DFT results

Formula  Symmetry  System  Functional  Remark  Result  experimental value
Al$_{4}$Nb$_{2}$La  No. 139  -  DFT-HSE06  -  frequency of the lowest Γ-point optical mode (negative values denote imaginary frequencies) 121.9 cm^-1  -
Ga$_{5}$NP$_{4}$  No. 44  -  PET-MAD-S 1.6 (machine-learned potential)  -  frequency of the lowest Γ-point optical mode (negative values denote imaginary frequencies) 84.61 cm^-1; direction-averaged lattice contribution to the thermal conductivity at room temperature 27.91 W/(m·K); orientation-averaged phonon thermal conductivity at room temperature for isotopically pure material 28.91 W/(m·K)  -
SnPdAg  No. 166  -  DFT-PBEsol  -  frequency of the lowest Γ-point optical mode (negative values denote imaginary frequencies) 52.75 cm^-1; phonon resistivity ρ$_{ph}$ perpendicular to c at room temperature 10.34 micro-ohm cm; phonon-limited resistivity along the c axis at room temperature 25.44 micro-ohm cm; electron-phonon coupling constant λ 0.409; electronic mean free path at room temperature 9.574 nm  -
MnScAsO  No. 129  ε$_{biax}$ = +0.5% in the (001) plane  DFT-PBEsol  -  frequency of the lowest Γ-point optical mode (negative values denote imaginary frequencies) 77.55 cm^-1  -
WO3  P4/nmm  -  DFT-PBEsol  -  frequency of the lowest Γ-point optical mode (negative values denote imaginary frequencies) -170.4 cm^-1  -
sinoite (Si$_{2}$N$_{2}$O)  -  +3.38% [001]/[100] shear strain  DFT-PBEsol  -  frequency of the lowest Γ-point optical mode (negative values denote imaginary frequencies) 177.6 cm^-1; average electronic part of the relative permittivity 3.408; long-wavelength refractive index n$_{∞}$ averaged over polarisation directions 1.846  unstrained Si2N2O (sinoite, Cmc21): refractive index = 1.855 (at 589 nm, middle principal value)
Mn2OsSn  F-43m  -  DFT-r2SCAN  doubtful  frequency of the lowest Γ-point optical mode (negative values denote imaginary frequencies) 128.3 cm^-1  -
Nb$_{3}$TiC$_{2}$P$_{2}$  No. 156  -  MACE-MPA-0 (machine-learned potential)  -  frequency of the lowest Γ-point optical mode (negative values denote imaginary frequencies) 109.0 cm^-1  -